crystal; space group; case; theory; remark; result
orthorhombic arsenic pentaselenide; Fdd2, #43; I substituting for Se (next to 1 As and 1 Se), substitution level 1/20; PBEsol; -; computed energy separation between the highest filled and lowest empty states 0.000 eV
Pb5Sn3S4Se4; Pmm2; In substituting for Sn (site 3 of 3), 1 in 6; r2SCAN; -; computed energy separation between the highest filled and lowest empty states 0.000 eV
monoclinic In6P2As3Sb; C2, #5; neutral In antisite on the As site (site 3 of 3), supercell size: 36 atoms; HSE06; doubtful: the run may have ended in a false, metastable or unconverged electronic or spin state; computed energy separation between the highest filled and lowest empty states 0.000 eV
rhombohedral PdPbF6; R-3m, #166; neutral H interstitial, supercell size: 32 atoms; PBEsol; -; computed energy separation between the highest filled and lowest empty states 0.309 eV
KGeCl3; P-1; neutral Cl vacancy (4-fold site), 30-atom cell; DD-RSH-CAM; -; "computed energy separation between the highest filled and lowest empty states 3.061 eV; total spin magnetic moment of the cell 1 μ_B; highest spin moment of any atom 0.224 μ_B"
monoclinic scandium vanadate; C2/c, #15; Ag substituting for vanadium, substitution level 1/4; LDA; -; computed energy separation between the highest filled and lowest empty states 0.747 eV
hexagonal tungsten disilicide; -; S substituting for Si, 5.56% S doping; HSE06; -; computed energy separation between the highest filled and lowest empty states 0.000 eV
orthorhombic Ba2WO5; Pnma, #62; Fe substituting for W, substitution level 1/4; HSE06; -; "computed energy separation between the highest filled and lowest empty states 1.680 eV; total spin magnetic moment of the cell 4 μ_B; highest spin moment of any atom 2.575 μ_B"